{"formula": "interstitial hydrogen close to the interface of Al2O3 with the (0001) face of 4H-SiC", "case": "5.2 Å into the 4H-SiC from interface 1, the Si face, (0001), of 4H-SiC against Al2O3, bonded to 1 C + 1 Si at charge +1, bonded to 4 Si at charge -1", "xc": "HSE06 hybrid DFT", "remark": "one site in one model", "net magnetic moment (spin only) in charge state -1 [μB]": 0.00, "d(H–Si), shortest bond of the H atom, q = -1 [angstrom]": 1.787, "intrinsic atomic orbital (IAO) partial charge of H in charge state -1 [e]": -0.31}
{"formula": "Ti on Zr's site in free-standing monolayer 1T-ZrSe2", "xc": "HSE06 hybrid DFT", "remark": "such sites, shapes and spins missed their lab check", "μ_spin, net, at charge -1 [μB]": 1, "dNN(Ti–Se), q = -1 [angstrom]": 2.61, "QB(Ti) at q = -1 [e]": 1.65}
{"formula": "SiO2 on Si(001) (model 3)", "case": "Si dangling bond (backed by three Si, a centre of the Pb family) near the interface, 0.9 Å into the Si from interface 1", "xc": "HSE06 hybrid DFT", "remark": "one site in one model", "net magnetic moment (spin only) in charge state +1 [μB]": 0.00, "d(Si–Si), shortest bond of the Si atom, q = +1 [angstrom]": 2.281, "intrinsic atomic orbital (IAO) partial charge of Si in charge state +1 [e]": 0.16}
{"formula": "oxygen-vacancy–hydrogen complex near the interface of an amorphous Al2O3 film on amorphous InGaZnO4", "case": "0.7 Å from interface 2 on the amorphous InGaZnO4 side", "xc": "HSE06 hybrid DFT", "remark": "one site in one model", "net magnetic moment (spin only) in charge state +1 [μB]": 0.00, "d(H–Al), shortest bond of the H atom, q = +1 [angstrom]": 1.672, "intrinsic atomic orbital (IAO) partial charge of H in charge state +1 [e]": -0.24}
{"formula": "a Si vacancy with added H near the interface of SiO2 on the polar faces of 4H-SiC", "case": "3.2 Å into the 4H-SiC from interface 1, the Si face, (0001), of 4H-SiC against SiO2", "xc": "HSE06 hybrid DFT", "remark": "one site in one model; a broken-symmetry spin state", "net magnetic moment (spin only) in charge state 0 [μB]": 1, "d(H–C), shortest bond of the H atom, q = 0 [angstrom]": 1.104, "intrinsic atomic orbital (IAO) partial charge of H in charge state 0 [e]": 0.20, "peak single-atom spin from Hirshfeld population analysis, on C, in the 0 charge state [μB]": 0.57}
{"formula": "an O vacancy with added Se near the interface of amorphous SiO2 on amorphous InGaZnO4 (model 2)", "case": "1.2 Å into the amorphous InGaZnO4 from interface 1", "xc": "HSE06 hybrid DFT", "remark": "one site in one model", "net magnetic moment (spin only) in charge state +1 [μB]": 1, "d(Se–Zn), shortest bond of the Se atom, q = +1 [angstrom]": 2.317, "intrinsic atomic orbital (IAO) partial charge of Se in charge state +1 [e]": -0.40, "peak single-atom spin from Hirshfeld population analysis, on Se, in the +1 charge state [μB]": 0.60}
{"formula": "V_O defect in the interface region of Al2O3 on Al0.25Ga0.75N(0001)", "case": "N-face (000-1) Al0.25Ga0.75N/a-Al2O3 interface 2, site 1.1 Å into the Al2O3, bonded to 3 Al", "xc": "HSE06 hybrid DFT", "remark": "one site in one model; the defect moves or rebonds away from this site", "net magnetic moment (spin only) in charge state -2 [μB]": 0.00, "closest Al–Al distance across the vacancy at charge -2 [angstrom]": 3.00}
{"formula": "Te on Se's site in free-standing monolayer 1T-PtSe2", "xc": "HSE06 hybrid DFT", "remark": "such sites, shapes and spins missed their lab check", "μ_spin, net, at charge 0 [μB]": 0.0, "dNN(Te–Pt), q = 0 [angstrom]": 2.63, "QB(Te) at q = 0 [e]": 0.34}
{"formula": "Ti substituting for Mo in free-standing monolayer 2H-MoS2", "xc": "HSE06 hybrid DFT", "remark": "the spin is unsure; may be a broken-symmetry spin state; such sites, shapes and spins missed their lab check", "μ_spin, net, at charge 0 [μB]": 0.0}
{"formula": "Sn substituting for Mo in free-standing monolayer 2H-MoTe2", "xc": "HSE06 hybrid DFT", "remark": "the spin is unsure; such sites, shapes and spins missed their lab check", "μ_spin, net, at charge +1 [μB]": 3}
{"formula": "individual He atom on a suspended single-layer h-BN membrane with an isolated nitrogen monovacancy", "case": "the relaxed defect's two sides differ, and one is called the upper, in its physisorption well on the upper side", "xc": "HSE06-D3(BJ) on r²SCAN+rVV10 geometries", "total magnetization [μB]": 1, "calculated band gap at Γ for a periodic sheet of 71 atoms [eV]": 1.85}
{"formula": "O-vacancy defect with NH added, near the a-Al2O3/a-InGa3Zn2O8 heterointerface", "case": "0.7 Å from interface 1 on the amorphous Al2O3 side", "xc": "HSE06 hybrid DFT", "remark": "one site in one model", "net magnetic moment (spin only) in charge state +1 [μB]": 1, "peak single-atom spin from Hirshfeld population analysis, on N, in the +1 charge state [μB]": 0.74}
{"formula": "single W vacancy in suspended monolayer 2H-WS2 subjected to 2% equibiaxial tension", "xc": "HSE06 hybrid DFT", "remark": "such sites, shapes and spins missed their lab check", "μ_spin, net, at charge +1 [μB]": 1, "μ_spin, net, at charge 0 [μB]": 0.0, "μ_spin, net, at charge -1 [μB]": 1}
{"formula": "Si replacing B next to a vacant N site in a free-standing h-BN monolayer", "xc": "HSE06 hybrid DFT", "remark": "such sites, shapes and spins missed their lab check", "μ_spin, net, at charge +2 [μB]": 0.0, "dNN(Si–N), q = +2 [angstrom]": 1.65, "QB(Si) at q = +2 [e]": 1.94, "μ_spin, net, at charge +1 [μB]": 1, "dNN(Si–N), q = +1 [angstrom]": 1.70, "QB(Si) at q = +1 [e]": 1.98}
{"formula": "N_O with added H near the a-HfO2/a-InGaZn4O7 interface", "case": "0.5 Å from interface 1 on the amorphous InGaZn4O7 side", "xc": "HSE06 hybrid DFT", "remark": "one site in one model; the passivant doesn't stay bonded at the defect; its depth differs with its charge", "net magnetic moment (spin only) in charge state +1 [μB]": 1, "peak single-atom spin from Hirshfeld population analysis, on N, in the +1 charge state [μB]": 0.78}
{"formula": "interstitial ruthenium impurity in amorphous hydrogenated silicon-rich nitride (SiN:H, 13% H)", "case": "charge state +1, averaged over the lowest-energy site in each cell", "xc": "r2SCAN meta-GGA", "remark": "the glass is a bond-switching model", "total magnetisation [μB]": 1}
{"formula": "Ag on Pd's site beside a vacancy of Se in free-standing monolayer PdSe2 (pentagonal)", "xc": "HSE06 hybrid DFT", "remark": "such sites, shapes and spins missed their lab check", "μ_spin, net, at charge -1 [μB]": 0.0, "dNN(Ag–Se), q = -1 [angstrom]": 2.51, "QB(Ag) at q = -1 [e]": 0.31}
{"formula": "Mn_Hf in free-standing monolayer 1T-HfSe2", "xc": "HSE06 hybrid DFT", "remark": "such sites, shapes and spins missed their lab check", "μ_spin, net, at charge -2 [μB]": 5, "dNN(Mn–Se), q = -2 [angstrom]": 2.74, "QB(Mn) at q = -2 [e]": 1.20}
{"formula": "Re_W–H_ad complex in free-standing monolayer 2H-WSe2", "xc": "HSE06 hybrid DFT", "remark": "the same atoms are lower as another defect; such sites, shapes and spins missed their lab check", "μ_spin, net, at charge 0 [μB]": 0.0, "dNN(Re–Se), q = 0 [angstrom]": 2.46, "QB(Re) at q = 0 [e]": 0.57, "dNN(H–Se), q = 0 [angstrom]": 1.54, "h_H above the outer atomic plane (q = 0) [angstrom]": 1.17, "QB(H) at q = 0 [e]": -0.15}
{"formula": "O vacancy decorated with 2 H atoms near the (001) interface of monoclinic HfO2 on amorphous SiO2", "case": "d = 0.5 Å from interface 2 into m-HfO2", "xc": "HSE06 hybrid DFT", "remark": "one site in one model; the passivant doesn't stay bonded at the defect", "net magnetic moment (spin only) in charge state +3 [μB]": 1, "peak single-atom spin from Hirshfeld population analysis, on Si, in the +3 charge state [μB]": 0.69}
{"formula": "oxygen-vacancy–nitrogen complex near the interface of an amorphous Al2O3 film on amorphous InGaZn4O7", "case": "0.1 Å from interface 1 on the amorphous Al2O3 side", "xc": "HSE06 hybrid DFT", "remark": "one site in one model", "net magnetic moment (spin only) in charge state 0 [μB]": 1, "d(N–Al), shortest bond of the N atom, q = 0 [angstrom]": 1.92, "intrinsic atomic orbital (IAO) partial charge of N in charge state 0 [e]": -1.06, "peak single-atom spin from Hirshfeld population analysis, on N, in the 0 charge state [μB]": 0.69}
{"formula": "an adatom of Cu on free-standing monolayer 1T-SnS2", "xc": "HSE06 hybrid DFT", "remark": "such sites, shapes and spins missed their lab check", "μ_spin, net, at charge -1 [μB]": 0.0, "dNN(Cu–S), q = -1 [angstrom]": 2.27, "h_Cu above the outer atomic plane (q = -1) [angstrom]": 0.26, "QB(Cu) at q = -1 [e]": 0.42}
{"formula": "hydrogen interstitial near the heterointerface of an amorphous HfO2 film on amorphous InGaZnO4", "case": "on the a-HfO2 side, 1.8 Å from interface 1, bonds: 1 O at charge +1, 1 In and 1 Zn at charge -1", "xc": "HSE06 hybrid DFT", "remark": "one site in one model", "net magnetic moment (spin only) in charge state +1 [μB]": 0.00, "d(H–O), shortest bond of the H atom, q = +1 [angstrom]": 0.966, "intrinsic atomic orbital (IAO) partial charge of H in charge state +1 [e]": 0.40}
{"formula": "Si dangling bond (backed by one Ge, one O and one Si) near the interface of HfO2/SiO2 on Si0.5Ge0.5(001) strained to Si", "case": "0.4-Å depth in Si0.5Ge0.5 relative to interface 4, where the lower (001) face of Si0.5Ge0.5 meets SiO2", "xc": "HSE06 hybrid DFT", "remark": "one site in one model", "net magnetic moment (spin only) in charge state 0 [μB]": 1, "d(Si–O), shortest bond of the Si atom, q = 0 [angstrom]": 1.639, "intrinsic atomic orbital (IAO) partial charge of Si in charge state 0 [e]": 0.55, "peak single-atom spin from Hirshfeld population analysis, on Si, in the 0 charge state [μB]": 0.58}
{"formula": "an O vacancy near the interface of Hf0.5Zr0.5O2/SiO2 on Si(001)", "case": "2.3 Å into the amorphous SiO2 from interface 3, the second interface of SiO2 with Hf0.5Zr0.5O2, at a site bonded to 2 Si", "xc": "HSE06 hybrid DFT", "remark": "one site in one model", "net magnetic moment (spin only) in charge state +2 [μB]": 0.00, "closest Si–Si distance across the vacancy at charge +2 [angstrom]": 6.16}
{"formula": "H interstitial near the interface of SiO2 and Si0.5Ge0.5(001) strained to Si", "case": "distance from interface 1 8.4 Å into Si0.5Ge0.5, charge +1 structure bonded to 1 Ge + 1 Si, charge -1 structure bonded to 1 Si", "xc": "HSE06 hybrid DFT", "remark": "one site in one model", "net magnetic moment (spin only) in charge state +1 [μB]": 0.00, "d(H–Si), shortest bond of the H atom, q = +1 [angstrom]": 1.568, "intrinsic atomic orbital (IAO) partial charge of H in charge state +1 [e]": -0.12}
{"formula": "V_Si near the interface of a pseudomorphic Si0.5Ge0.5 epilayer on Si(001)", "case": "7.7 Å into Si0.5Ge0.5 from interface 1, local environment 2 Ge + 2 Si", "xc": "HSE06 hybrid DFT", "remark": "one site in one model", "net magnetic moment (spin only) in charge state -1 [μB]": 1, "d_min(Si-Ge) across the vacancy, q = -1 [angstrom]": 2.76, "peak single-atom spin from Hirshfeld population analysis, on Si, in the -1 charge state [μB]": 0.23}
{"formula": "interstitial O near the interfaces of HfO2 on an interfacial SiO2 layer on Si(001)", "case": "SiO2/Si(001) interface 1 (upper Si face), 1.1 Å into the a-SiO2, bound to 2 Si in the 0 charge state and 2 Si in the -2 state", "xc": "HSE06 hybrid DFT", "remark": "one site in one model; the defect moves or rebonds away from this site; its depth differs with its charge", "net magnetic moment (spin only) in charge state -2 [μB]": 0.00, "d(O–Si), shortest bond of the O atom, q = -2 [angstrom]": 1.584, "intrinsic atomic orbital (IAO) partial charge of O in charge state -2 [e]": -0.92}
{"formula": "missing Si atom close to the Si4O5N2/Si(001) heterointerface", "case": "d = 5.0 Å into Si from interface 2, 4 bonded Si neighbours", "xc": "HSE06 hybrid DFT", "remark": "one site in one model", "net magnetic moment (spin only) in charge state 0 [μB]": 0.00, "closest Si–Si distance across the vacancy at charge 0 [angstrom]": 2.60}
{"formula": "a Si dangling bond (backed by three O) with P in place of the Si near the interface of SiO2 on Si0.75Ge0.25(110) strained to Si", "case": "4.3 Å into the amorphous SiO2 from interface 2", "xc": "HSE06 hybrid DFT", "remark": "one site in one model", "net magnetic moment (spin only) in charge state 0 [μB]": 0.00, "d(P–O), shortest bond of the P atom, q = 0 [angstrom]": 1.594, "intrinsic atomic orbital (IAO) partial charge of P in charge state 0 [e]": 1.32}
{"formula": "F/1H-WS2 (one F atom, pristine free-standing monolayer)", "case": "at the TS for diffusion through the layer", "xc": "HSE06-D3(BJ) on r²SCAN+rVV10 geometries", "total magnetization [μB]": 1, "calculated band gap at Γ for a periodic sheet of 81 atoms [eV]": 0.84}
{"formula": "interstitial H near the strained-Si0.75Ge0.25/Si(001) interface (pseudomorphic)", "case": "1.3 Å into the Si0.75Ge0.25 from interface 1, 2 Si neighbours at charge +1, 1 Si at charge -1", "xc": "HSE06 hybrid DFT", "remark": "one site in one model; its depth differs with its charge", "net magnetic moment (spin only) in charge state +1 [μB]": 0.00, "d(H–Si), shortest bond of the H atom, q = +1 [angstrom]": 1.59, "intrinsic atomic orbital (IAO) partial charge of H in charge state +1 [e]": -0.13}